DFT results

Compound	Symmetry	Theory	Remark	Result
K2AlGaTe4	I-42m	r2SCAN+D3(BJ)-ATM	-	hole effective mass mh* harmonically averaged over directions 0.603 m₀
KCs2F3	I4/mmm	MS1	doubtful	hole effective mass mh* harmonically averaged over directions 5.998 m₀
Bi2S2Te	C2/m	HSE06+D3(BJ)	doubtful	hole effective mass mh* harmonically averaged over directions 0.583 m₀
K4Sr4AsPBi2	I4mm	optB88-vdW	doubtful	hole effective mass mh* harmonically averaged over directions 1.236 m₀
AgAl3Sb2Te2	P-4m2	MGGAC	-	hole effective mass mh* harmonically averaged over directions 0.406 m₀
Y2VAsO8	I-4m2	revTPSS	-	hole effective mass mh* harmonically averaged over directions 3.773 m₀
RbCdP	P6_3/mmc	GAM	-	hole effective mass mh* harmonically averaged over directions 0.097 m₀; GH 17.68 GPa; Hill Young's modulus EH 43.29 GPa; c11 74.59 GPa; c12 24.27 GPa
KInS2	I-4m2	DFT-r2SCAN	-	hole effective mass mh* harmonically averaged over directions 1.216 m₀
AgZn2GaS4	I-42m	DFT-r2SCAN	-	hole effective mass mh* harmonically averaged over directions 0.602 m₀
CsLaO2	R3m	DFT (LDA)	doubtful	hole effective mass mh* harmonically averaged over directions 1.969 m₀
CdAl4As4S	R3m	DFT-r2SCAN	-	hole effective mass mh* harmonically averaged over directions 0.327 m₀
BaCdO2	P3_121	r2SCAN+D3(BJ)	doubtful	hole effective mass mh* harmonically averaged over directions 4.071 m₀
Ga7As6N	I-4m2	DFT-r2SCAN	-	hole effective mass mh* harmonically averaged over directions 0.110 m₀
In3Y2SbTe6	Cm	DFT (LDA)	doubtful: the gap is so narrow that the bands may be inverted	hole effective mass mh* harmonically averaged over directions 0.283 m₀
Mg2NBr	R-3m	DFT-PBEsol	doubtful	hole effective mass mh* harmonically averaged over directions 0.549 m₀
HfTiZr2S6Se2	Cm	DFT-r2SCAN	-	hole effective mass mh* harmonically averaged over directions 0.308 m₀